First-principles data

a-InGaZnO (In:Ga:Zn = 3:2:1), 12 Zn atoms, defect-free, quenched sample 6 / r2SCAN (remark: such values missed their lab check; a learned potential made the glass) / average magnitude of the ⁶⁷Zn quadrupole coupling constant C_Q over all Zn atoms 20.8 MHz / average absolute ⁶⁷Zn NQCC (C_Q) across the 7 sites bonded to 4 O atoms 20.0 MHz / average absolute ⁶⁷Zn NQCC (C_Q) across the 5 sites bonded to 5 O atoms 21.9 MHz
non-crystalline In-Zn oxide of metal composition In:Zn = 2:1, 24 Zn atoms, defect-free, quenched sample 3 / HSE06 on r²SCAN geometries (remark: such values missed their lab check; a learned potential made the glass) / average magnitude of the ⁶⁷Zn quadrupole coupling constant C_Q over all Zn atoms 23.4 MHz / average absolute ⁶⁷Zn NQCC (C_Q) across the 19 sites bonded to 4 O atoms 23.6 MHz / average absolute ⁶⁷Zn NQCC (C_Q) across the 4 sites bonded to 5 O atoms 15.5 MHz